Within PET-OMat-S (machine-learned potential), BaWFeP2 [I-4m2] is found to have an E_f of -0.6 eV atom⁻¹.
Within MS0, Al₂MoTi₃ [No. 164] (remark: doubtful: it includes the strain energy of another functional's geometry) is found to have an E_f of -0.4 eV atom⁻¹.
Within r²SCAN-L, HMgOF [No. 31] is found to have an E_f of -2.5 eV atom⁻¹.
Within MACE-MPA-0 (machine-learned potential), Al₂Co₃Ti [No. 123] is found to have an E_f of -0.5 eV atom⁻¹.
Sn₃Sb₆Te₁₁Se [No. 8] was studied in r²SCAN+rVV10, where its E_f equals -0.2 eV atom⁻¹.
CaRhSb2 [P4/nmm] was studied in r²SCAN+rVV10 (remark: doubtful: it includes the strain energy of another functional's geometry), where its E_f equals -0.7 eV atom⁻¹.
BiTi [No. 129] was studied in PET-MAD-S 1.6 (machine-learned potential) (remark: doubtful: it includes the strain energy of another functional's geometry), where its E_f equals -0.2 eV atom⁻¹.
NaKRbSb [No. 216] was studied in MS2 (remark: doubtful: it includes the strain energy of another functional's geometry), where its E_f equals -0.4 eV atom⁻¹.